Calculated properties

Formula  Symmetry  Case  Theory  Result
Mg₂Pb₃S₄Se  Imm2, No. 44  +1% biaxial strain in the (001) plane  rev-vdW-DF2  hole conductivity effective mass (directional harmonic mean) 0.403 mₑ
magnesium zinc oxide (MgZn₆O₇)  Cm, No. 8  +1% biaxial strain in the (001) plane  rigid-ion Morse (force field)  V/N 11.8 Å^3/atom